{"compound": "Sr2PdAl3", "space_group": "P63/mmc", "method": "DFT-r2SCAN", "shear modulus [GPa]": 36.7, "Young's modulus (Y) [GPa]": 90.4, "Poisson's coefficient ν": 0.23, "density ρ [g/cc]": 4.45, "incompressibility K [GPa]": 54.6, "universal anisotropic index": 0.13}
{"compound": "HfFe2Al10", "space_group": "Cmcm", "method": "DFT-r2SCAN", "shear modulus [GPa]": 79.2, "Young's modulus (Y) [GPa]": 197, "Poisson's coefficient ν": 0.24, "density ρ [g/cc]": 4.87, "incompressibility K [GPa]": 129, "universal anisotropic index": 0.09}